Computed values

| compound | space group | case | functional | remark | result |
|---|---|---|---|---|---|
| WMn | Cmm2 | - | LDA | - | density of states within about 0.2 eV of the Fermi energy 1.153 states/eV per atom; spin polarization ratio near the Fermi energy 36.89 %; maximum local spin moment 1.347 μB |
| Zr2Ti3N5 | R-3m | +1% biaxial strain in the (0001) plane | PBE | - | density of states within about 0.2 eV of the Fermi energy 0.410 states/eV per atom; strain energy 2.799 meV/atom; mean in-plane stress σ∥ (positive = tensile) 4.380 GPa |
| FeCoNi₂ | Pmm2 | ε_biax = -3% in the (001) plane | r2SCAN | - | density of states within about 0.2 eV of the Fermi energy 0.579 states/eV per atom; spin polarization ratio near the Fermi energy -51.03 %; maximum local spin moment 2.980 μB |
| fluorite-type NiSi₂ | - | -2.4% axial strain in the [001] direction | LDA (VWN) | - | density of states within about 0.2 eV of the Fermi energy 0.289 states/eV per atom; avg. Fermi velocity vF 6.595 10⁵ m/s |
| Ge₂SbGaTe₅ | P3m1 | ε_biax = +1.6% in the (0001) plane | rSCAN | doubtful | density of states within about 0.2 eV of the Fermi energy 0.190 states/eV per atom |
| PtPdSi₂ | Pmn2₁ | 12 GPa | LAK | - | density of states within about 0.2 eV of the Fermi energy 0.212 states/eV per atom |
| Ni₃AgCu₂Bi₂ | Pmm2 | -0.8% axial strain in the [010] direction | LDA | - | density of states within about 0.2 eV of the Fermi energy 0.649 states/eV per atom |
| NbPtS4 | - | sheet, +4.8% biaxial strain in its plane | vdW-DF-C09 | doubtful: the average over energy may be far from the value at the Fermi level itself, and can even change the other way | density of states within about 0.2 eV of the Fermi energy 0.565 states/eV per atom |